DFT results

Al1 Cu1 Ni6 (space group #123)
functional: PBEsol
DOS near E$_F$ (about ±0.2 eV): 1.084 states/eV per atom
spin polarisation of the electronic states near the Fermi level: -39.27 %
maximum site-projected spin moment: 0.418 Bohr magnetons

H3 Mn1 Na1 (space group #221), (111) in-plane biaxial strain of -1.5%
functional: PBEsol
remark: not the ground state
magnetic moment per atom: 0.00 Bohr magnetons per atom

O4 Pt1 Rh1 (space group #65), uniaxial strain ∥ [010]: +0.75%
functional: PBEsol
cell length a: 6.338 angstrom
lattice parameter b: 6.424 angstrom
lattice parameter c: 3.120 angstrom
mass per unit volume: 9.462 g/cm^3
mean nearest-neighbour distance: 1.965 angstrom
minimum first-shell distance around Rh: 1.968 angstrom

ordered Hf$_{0.75}$Zr$_{0.25}$O$_2$ (space group #115), (110) in-plane biaxial strain of +2%
functional: PBE
volume: 11.7 Å³/atom